Compound; Case; Functional; Remark; log10 of the net rate per site in s⁻¹ at 150 °C, ignoring competing reactions; log10 of the net rate per site in s⁻¹ at 250 °C, ignoring competing reactions; log10 of the net rate per site in s⁻¹ at 350 °C, ignoring competing reactions
methylated a-SiO₂ representing SiOCH, with surface densities of 2.8 nm⁻² for Si-CH₃ and 1.4 nm⁻² for OH; "reaction O-H* + RuCp2 → O-Ru(C5H5)* + CpH (RuCp2 = bis(cyclopentadienyl)ruthenium) at a full inhibitor layer of acetic acid (bound by AcOH + OH* → C2H3O2* + H2O; 0.7 per nm²), 1.45 nm² periodic slab, gas held at 10 Pa"; transition-state theory on rev-vdW-DF2//r2SCAN+rVV10; "not checked against measurements; one patch of a glass that a learned potential made; the slab may have a lower form; with estimated vibrations"; -25.6; -19.9; -16.1